{"formula": "electron-induced dipolar dissociation of gaseous InF(NH2) into F⁻ and In(NH2)⁺", "xc": "CCSD(T)//ωB97X-D3(BJ)", "remark": "not checked against measurements", "thermochemical threshold energy at 0 K [eV]": 7.67}
{"formula": "gas-phase dissociative ionization e⁻ + SiMe2F2 → SiMeF2 + CH3⁺ + 2 e⁻", "xc": "ωB97M-V//ωB97X-D3(BJ)", "remark": "not checked against measurements", "thermochemical threshold energy at 0 K [eV]": 13.99}
{"formula": "the gas-phase dissociative electron attachment e⁻ + ZrCp(OH)3 → ZrCp(OH)2 + OH⁻", "xc": "ωB97M-V//ωB97X-D3(BJ)", "remark": "not checked against measurements", "thermochemical threshold energy at 0 K [eV]": 3.33}
{"formula": "gas-phase dissociative ionization e⁻ + ZrCpH2 → ZrCpH + H⁺ + 2 e⁻", "xc": "CCSD(T)//ωB97X-D3(BJ)", "remark": "not checked against measurements", "thermochemical threshold energy at 0 K [eV]": 16.58}